{"compound": "TiMo₃Te₈", "space_group": "Cm", "system": "neutral antisite titanium on the molybdenum sublattice (site 2 of 2), supercell size: 24 atoms, reference: pure elements", "method": "r²SCAN+rVV10", "formation energy [eV]": -1.16}
{"compound": "ZrTiPd", "space_group": "P4/mmm", "system": "neutral Zr vacancy, 54-atom cell, from the pure elements", "method": "LDA", "remark": "doubtful: it includes the strain energy of another functional's geometry", "formation energy [eV]": 3.82}
{"compound": "Si₂CGe", "space_group": "Pmc2₁", "system": "neutral carbon-site vacancy (site 2 of 2), supercell size: 32 atoms, reference: pure elements", "method": "LDA", "remark": "doubtful: it includes the strain energy of another functional's geometry", "formation energy [eV]": 0.60}
{"compound": "Rh₃Ga₄", "space_group": "R3̄m", "system": "neutral gallium-site vacancy (11-fold site), Rh-rich limit, 28-atom supercell", "method": "SevenNet-0 (machine-learned potential)", "formation energy [eV]": 0.77}
{"compound": "MgPt₅Ga", "space_group": "P4/mmm", "system": "neutral magnesium-site vacancy, supercell size: 28 atoms, reference: pure elements", "method": "HSE06", "remark": "doubtful: it includes the strain energy of another functional's geometry", "formation energy [eV]": 3.85}
{"compound": "VWIr2", "space_group": "P4/mmm", "system": "neutral He interstitial, 32-atom cell, from the pure elements", "method": "HSE06", "remark": "doubtful: it includes the strain energy of another functional's geometry", "formation energy [eV]": 4.95}
{"compound": "InAlB₂P₄", "space_group": "Pmm2", "system": "neutral antisite aluminum on the phosphorus sublattice (site 2 of 3), supercell size: 32 atoms, reference: pure elements", "method": "r2SCAN", "formation energy [eV]": 1.33}
{"compound": "Li₂HfTeO₆", "space_group": "R3", "system": "neutral oxygen-site vacancy (4-fold site), supercell size: 70 atoms, reference: pure elements", "method": "HSE06", "remark": "doubtful: it includes the strain energy of another functional's geometry", "formation energy [eV]": 3.04}